Simulation summary

At the GGA-PBE level, titanium mononitride (TiN) (Fm-3m, cubic) (using the TiC cell parameters) (remark: without LO-TO splitting) shows an ω_max(Γ) of 441 cm^-1.